compound	symmetry	case	functional	remark	result
Hf(MeCp)N adsorbed on Hf/N-terminated HfN(100)	-	-	RPBE//rev-vdW-DF2	the same calculation in rev-vdW-DF2 missed its lab check	reaction energy to form it from solid hafnium and gaseous CH$_4$, NH$_3$ and H$_2$ 6.41 eV
wurtzite aluminum nitride	P6$_3$mc, hexagonal	point defect $\mathrm{C_{Al}}$, spin-polarized, total moment 1 μB at charge state +2 and 0 μB at charge state +1	HISS	one vibration describes it poorly; such barriers missed their lab check, and real ones can be far lower	classical barrier to hole trapping by the defect in charge state +1, from configuration-coordinate curves 0.60 eV
reaction MoBr4(g) + 3 SiH4(g) → MoSi2(s) + SiBr4(g) + 6 H2(g)	-	-	ωB97M-V with measured sublimation enthalpies and rev-vdW-DF2's formation energy of the solid	this method missed its lab check	ΔH$_r$ at 298 K -4.99 eV
a free-standing (001) film of 6 cation layers cut from polar orthorhombic (Pca21) Hf0.5Zr0.5O2	-	polar axis c, Hf and Zr in alternate planes, 1×2 cell, with 2 × (OH⁻ added on the positive face and H⁺ added on the negative face), doped with 2 Sm for Hf and 1 O vacancy per 53 Å² cell, dopants in the outermost cation layer at the polarization's positive face	r²SCAN+rVV10	not checked against measurements; includes a lasting rearrangement of the host	mean effective coordination number (ECoN) of Sm 6.15; mean Sm–ligand bond length 2.374 angstrom; mean net atomic charge of Sm from Bader analysis 2.16 e; d$_{min}$(Sm–Sm) 3.59 angstrom; smallest separation between samarium and a vacant oxygen site 1.81 angstrom; avg. bond-vector change (far from dopants) 0.01 angstrom
non-crystalline Ga-Zn oxide of metal composition Ga:Zn = 1:5	-	Ga atom (neighbours O at 1.84, 1.85 and 1.87 Å; H at 1.62 Å; nearest metal Zn at 2.95 Å; 1.62 Å from the defect) at an O vacancy holding two H (charge 0; as two H on metals; the missing O was bonded to 2 Ga and 1 Zn; nearest metals Ga at 1.8 Å, Zn at 2.0 Å, Ga at 2.8 Å, Zn at 3.2 Å and Zn at 3.3 Å)	HSE06 ΔSCF on r²SCAN geometries	not checked against measurements; a learned potential made the glass; includes a lasting rearrangement of the glass	Ga 2p core-level binding energy shift relative to the Ga average in the defect-free film 0.45 eV
bare (0001) β-Si$_3$N$_4$	-	C atom (bonded to 3 H and N; C-N 1.49 Å; one of 6 alike) of intact adsorbed Ti(NMe2)4, adsorbate coverage of 0.67 per nm²	r²SCAN ΔSCF on r²SCAN+rVV10 geometries	its lab check passed, but had no case like this; the surface is metastable, as it has a lower form; at best metastable, as a reacted form is lower	BE(C 1s) relative to E$_{vac}$ of the surface prior to adsorption (single-line experimental calibration) 291.33 eV
non-crystalline In-Zn oxide of metal composition In:Zn = 1:3	-	Zn atom (bonded to 4 O; 3.70 Å from the defect) at an O vacancy holding one H (charge +1; as H on metal; the missing O was bonded to 1 In and 3 Zn; nearest metals Zn at 2.0 Å, Zn at 2.1 Å, In at 2.4 Å, Zn at 2.8 Å and Zn at 3.4 Å)	DFT-r2SCAN	such values missed their lab check; a learned potential made the glass	nuclear quadrupole coupling constant C_Q of ⁶⁷Zn 12.7 MHz; electric-field-gradient (EFG) asymmetry η 0.51
rutile germanium dioxide	-	($\mathrm{Va_{O}}$–$\mathrm{As_{Ge}}$) defect complex, charge 0, spin 1/2, about Cs symmetry, nucleus: O with 1 As at 1.90 Å and 2 Ge at 1.90 to 1.95 Å, 4.38 Å from the atom with the most spin	PBEsol on HSE06 geometries	this charge is never the stable one	¹⁷O hyperfine coupling (A$_{xx}$ + A$_{yy}$ + A$_{zz}$)/3 -15.1 MHz; ¹⁷O anisotropic hfi parameter (A∥ − a)/2 -2.66 MHz; oxygen-17 quadrupole coupling constant (QCC) 8.52 MHz; Voronoi atomic spin population ρ 0.017 electrons